Computed values

Within DFT (PBEsol), chalcopyrite silver gallium diselenide (I-42d) ([001], [110] shear strain component = +1.12%) is found to have an absorption edge at α = 10 μm⁻¹ of 1.778 eV, a reflectance at 589 nm of 35.26 %, a n at 589 nm of 3.600, an extinction coefficient at 589 nm of 1.042, a n at 193 nm of 1.844 and an extinction coefficient at 193 nm of 2.121. When unstrained AgGaSe2 (chalcopyrite, I-42d) is measured, the refractive index is 2.57.
Within DFT (PBEsol), CaLaAuZn (F-43m) is found to have a lowest zone-centre optic mode frequency (negative when imaginary) of 63.74 cm-1.
Within MACE-MPA-0 (machine-learned potential), wurtzite-kesterite Ag2S4SiZn is found to have an average volume per atom of 21.5 Å^3/atom.
C4H5N3O2 (P1) (uniaxial [100] strain of +3%) was studied in PBEsol+D3(BJ), where its calculated Eg^dir equals 2.425 eV.